Calculated properties

DFT-r2SCAN predicts that NaCaP in P6̄2m has a magnetization M of 0.00 μB/atom.
DFT-r2SCAN predicts that Ni₅TlGa₂ in I4/mmm has a V/N of 13.7 Å^3/atom.
DFT-r2SCAN predicts that Sc₆N₅ in C2/m has a calculated density of 4.09 g/cm3, an E_hull (compound itself excluded from the hull) of -18 meV/atom, an atomization energy per atom of 6.38 eV atom⁻¹ and an electronic DOS g(EF) of 0.20 per eV per atom.
DFT-r2SCAN gives WCo₆Al in Fm3̄m a magnetization M of 0.00 μB/atom.
DFT-r2SCAN predicts that O3-NaScO2 in R-3m has a calculated density of 3.56 g/cm3, an E_hull (compound itself excluded from the hull) of -195 meV/atom and an atomization energy per atom of 5.81 eV atom⁻¹.
RPBE predicts that YCoSi(101) surface in Pnma has a RPBE E_ads(N₂, molecular) of -1.04 eV.
r2SCAN+rVV10 predicts that CuGaCl₄ in P4̄2c has a calculated density of 3.23 g/cm3, an E_hull (compound itself excluded from the hull) of -34 meV/atom and an atomization energy per atom of 3.22 eV atom⁻¹.
r2SCAN+U gives MnAs₂O₆(101̄2) surface in P3̄1m an ionization energy of 6.33 eV.